First-principles data

HSE06-D3(BJ)//r2SCAN+rVV10 predicts that the reaction H2O(g) → OH* + H* (dissociative adsorption; OH goes to the Al atom and H to the N atom) at two top atoms that surface each other across a trough (bare Al and bare N) on clean AlN(10-10) (1.23 nm² cell) (remark: not checked against measurements) has a reaction energy (from the separated reactants to the product) of -2.79 eV.
r2SCAN+rVV10//rev-vdW-DF2 predicts that I loss from SiI3* to give SiI2* and I* on Si-terminated C49-TiSi2(021) (a axis shortest, b axis longest) (remark: not checked against measurements; the surface itself rearranges; an adsorbate has partly split) has a reaction energy (each species adsorbed separately) of -0.90 eV.
optB88-vdW//rev-vdW-DF2 predicts that decomposition of adsorbed CH2NH to adsorbed CH2 and adsorbed NH on Co/Si-terminated CoSi(100) (remark: not checked against measurements) has a reaction energy (each species adsorbed separately) of 0.21 eV.
rev-vdW-DF2//r2SCAN+rVV10 gives the etch step HBr(g) → Br (on 3 In) + H (on 1 O) (HBr splitting its H-Br bond, starting over In and O) on bare bixbyite In2O3(111) (1.78 nm² cell) (remark: not checked against measurements) a reaction energy (from the separated reactants to the product) of -2.66 eV.
HSE06-D3(BJ)//r2SCAN+rVV10 gives the reaction Mo(CO)5* + H2 → Mo(CO)4(H2)* + CO on hydroxylated monoclinic ZrO2(-111), with 4.5 bridging OH per nm², carrying the product of Mo(CO)6 → Mo(CO)5* + CO (1.33 nm² periodic slab model) (remark: not checked against measurements) a reaction energy (from the separated reactants to the adsorbed products) of 0.78 eV, a reaction energy (from the separated reactants to the separated products) of 1.01 eV and a desorption energy of the gaseous product of 0.23 eV.
optB88-vdW//r2SCAN+rVV10 gives the reaction Ru(EtCp)2 → C14H17Ru* + H* (by C-H scission; Ru(EtCp)2 = bis(ethylcyclopentadienyl)ruthenium) at a full inhibitor layer of aniline (bound by aniline → C6H6N* + ½ H2; 2.6 per nm²) on clean (110) facet of Mo (1.54 nm² periodic slab model) (remark: not checked against measurements; a product has no bond to the surface, and might desorb; other bonds change too) a reaction energy (from the separated reactants to the adsorbed products) of 0.22 eV.
r2SCAN+rVV10 gives the reaction O-H* + Si2Cl6 → O-Si(SiCl3)Cl2* + HCl on SiOCH, modeled as methylated amorphous SiO2 with 2.8 Si-CH3 and 1.4 OH per nm² (1.45 nm² periodic slab model) (remark: not checked against measurements; one patch of a glass that a learned potential made; the slab may have a lower form) a reaction energy (from the separated reactants to the adsorbed products) of -0.75 eV, a reaction energy (from the separated reactants to the separated products) of -0.60 eV and a desorption energy of the gaseous product of 0.15 eV.
r2SCAN+rVV10 predicts that the reaction phenol → OPh* + H* (by O-H scission) on bare Cu(111) (0.88 nm² cell) (remark: not checked against measurements) has a reaction energy (from the separated reactants to the adsorbed products) of -1.12 eV.
r2SCAN+rVV10//rev-vdW-DF2 gives the reaction Pt(CH3)2(Cp)* → Pt(CH3)2* + (Cp)* on Si-terminated PtSi(011) (axes b < a < c) (remark: this method puts whole depositions too far uphill; a pose with a barely broken bond is lower) a reaction energy (each species adsorbed separately) of -0.66 eV.
r2SCAN+rVV10//rev-vdW-DF2 predicts that CHOH* → COH* + H* on the Si-terminated Mo5Si3(110) surface (remark: not checked against measurements) has a reaction energy (each species adsorbed separately) of -0.58 eV.
optB88-vdW//rev-vdW-DF2 gives CH2NH(ads) → CHNH(ads) + H(ads) on RhAl(110) with mixed Al/Rh termination (remark: not checked against measurements) a reaction energy (each species adsorbed separately) of -0.16 eV.
PBE0-D3(BJ) on r2SCAN+rVV10 geometries gives the reaction Si-F + NH3 → Si-NH2 + HF of one molecule with one Si-F bond in fluorosilicate glass (SiOF) with 7 atomic percent fluorine (model composition Si36F8O68) (evaluated at one typical 1.58 Å bond, with the attacked Si centre forming one Si–F bond (1.58 Å) and three Si–O bonds (1.60, 1.62, 1.62 Å), and the displaced F linked to 1 Si) (remark: the same calculation in r2SCAN+rVV10 missed its lab check on reaction energies; the glass is a bond-switching model) a reaction energy (from the free gas and the empty glass, with the by-product removed to the gas, negative if favourable) of 0.70 eV.